Calculated properties

We ran rev-vdW-DF2//r2SCAN+rVV10 on the etch step *TiCl3 + HCl(g) → *TiCl3-Cl + H (on 1 O) (HCl splitting its H-Cl bond; once the site has reacted with 3 HCl) on clean anatase TiO2(101) (surface area of 1.16 nm² per cell) (remark: not checked against measurements; other bonds change too) and found that its reaction energy of the same dissociation from separated reactants to the lowest-energy product found (bonding may differ from the equation) is -0.77 eV.

We ran HSE06-D3(BJ)//r2SCAN+rVV10 on the etch step *ZnF + HCl(g) → *ZnF-Cl + H (on 1 F) (HCl splitting its H-Cl bond) on fluorinated wurtzite ZnO(0001), with 5.6 bridging F per nm² (O–Zn = 1.94/2.01/2.04/2.05 Å for one O of the site before the step, 1.08 nm² supercell) (remark: not checked against measurements; other bonds change too; the polar slab has an unscreened field) and found that its energy of the same dissociation (from the separated reactants to its lowest product found, which may be bonded otherwise than in the equation) is -1.48 eV.

We ran r2SCAN+rVV10 on the etch step HCl(g) → Cl (on 2 Hf) + H (on 1 O) (HCl splitting its H-Cl bond, starting over Hf and O) on clean monoclinic HfO2(001) surface (surface area of 1.06 nm² per cell) (remark: not checked against measurements; other bonds change too; the surface is metastable, as it has a lower form) and found that its reaction energy of the same dissociation from separated reactants to the lowest-energy product found (bonding may differ from the equation) is -3.07 eV.